Within PBEsol, BaBi2As [C2/m] is found to have a V/N of 33.3 Å³/atom.